Computed values

Formula & Symmetry & Functional & Remark & Result \\
\hline
CeTh2N4 & Pbam & r²SCAN & - & electron mass parallel to the c-axis 3.1 m_0; b-axis electron effective mass 4.5 m_0; electron effective mass along a 12 m_0 \\
Cu2HfAl & P63/mmc & r²SCAN & metallic, and in good metals electrons carry most of the heat & κ$_{e}$ (Wiedemann–Franz, 300 K) 34 W/(m·K); Pugh ratio (K/G) 1.79; longitudinal wave velocity 5.26 km/s; transverse wave speed c$_{T}$ 2.98 km/s; mean sound speed 3.31 km/s; θ$_{Debye}$ 400 K; glass limit of κ$_{lat}$ 1.0 W/(m·K) \\